First-principles data

We ran r2SCAN on HSE06 geometries on a La-for-Zr substitution adjacent to a Ti-for-Hf substitution (La_Zr–Ti_Hf) in ordered Hf0.5Zr0.5O2 (space group Pc) (polar orthorhombic phase, Hf and Zr in alternate (001) planes, charge -2, spin 1/2, about C1 symmetry, nucleus: Hf with 7 O at 2.05 to 2.27 Å, 3.56 Å from the atom with the most spin) (remark: hardly checked against measurements for such a metal; the isotropic part lacks core polarization) and found that its ¹⁷⁷Hf isotropic hyperfine parameter a_iso is 6.19 MHz and its ¹⁷⁷Hf dipolar HFC A_dip (A∥ = A_iso + 2A_dip) is 0.34 MHz. When Mn on Ga's site next to interstitial N in wurtzite GaN (space group P63mc) (charge +1, spin 2, about Cs symmetry, nucleus: Ga with 4 N at 1.93 to 1.96 Å, 3.22 Å from the atom with the most spin, mean of 2 alike) is calculated with HSE06 hybrid DFT (remark: a state with opposed spins is lower; not HSE06's ground state; the isotropic part lacks core polarization), the gallium-69 contact hyperfine constant is 16.5 MHz and the axial hyperfine coupling constant b of ⁶⁹Ga (with A∥ = a + 2b) is 1.13 MHz. When Al(CH3)3* → Al(CH3)2* + CH3* on the (110) face of IrAl, Al/Ir-terminated, with 9.8 F nm⁻² preadsorbed (1.02 nm² cell) is calculated with rev-vdW-DF2 (remark: this method missed its lab check on clean surfaces' barriers; the surface itself rearranges; the layer rearranges into a higher form than its reference, and a lower one may exist; an adsorbed state may be short-lived; it may split as it lands; the layer has a lower arrangement that the search missed; the search may have missed a lower arrangement of the layer; may include a further rebuilding of the surface; an earlier saddle may be higher), the energy barrier for the surface reaction from the adsorbed initial state is 0.15 eV. When a single Pd atom adsorbed at the B step edge (triangular microfacet) of Pt(111) is calculated with transition-state theory on r2SCAN+rVV10 with PBEsol's prefactor (remark: this method missed its lab check on barriers; the slab's magnetism may be an artefact), the rate constant k(25 °C) per path for hops along the step's lower edge is 12000 s⁻¹, the rate constant k(100 °C) per path for hops along the step's lower edge is 520000 s⁻¹, the rate constant k(250 °C) per path for hops along the step's lower edge is 3.9e+07 s⁻¹ and the rate constant k(400 °C) per path for hops along the step's lower edge is 4.3e+08 s⁻¹. When vacancy-mediated Os diffusion in B2 Nb1 (space group P6/mmm) (on Nb's site, paired with a vacancy of Nb) is calculated with r2SCAN meta-GGA (remark: not checked against measurements; the ideal crystal is unstable in this method), the binding energy of the solute–vacancy pair (positive values mean binding) is 0.02 eV. We ran r2SCAN meta-GGA on one H substituting for O in amorphous In-Hf-Zn oxide (In:Hf:Zn = 3:1:2) (charge -1, with H bonded to In at 1.90 Å, Hf at 2.19 Å, and 2.64 Å from the nearest O) (remark: a learned potential made the glass; this method's wavenumbers just missed their lab check) and found that its highest harmonic wavenumber of H is 1224 cm^-1 and its Bader atomic charge of H is -0.55 e. When an Al-for-Si substitution adjacent to a B-for-Si substitution (Al_Si–B_Si) in sinoite (Si2N2O) (charge 0, spin 1, about C1 symmetry, nucleus: N with 1 B at 1.66 Å and 2 Si at 1.81 to 1.82 Å, 2.64 Å from the atom with the most spin) is calculated with HSE06 hybrid DFT, the p contribution to the site's PAW-sphere spin magnetisation is 0.523 electrons. When interstitial H in amorphous In-W-Zn oxide (In:W:Zn = 3:1:2) (mean over samples) is calculated with HISS + transition-state theory with r2SCAN prefactors (remark: a learned potential made the glass; the activation energy is too high, to judge by measurements on In-Ga-Zn oxides), the lg(D / cm² s⁻¹) at 100 °C for q = +1 is -18.4, the lg(D / cm² s⁻¹) at 200 °C for q = +1 is -14.9, the lg(D / cm² s⁻¹) at 300 °C for q = +1 is -12.6 and the lg(D / cm² s⁻¹) at 400 °C for q = +1 is -11.0.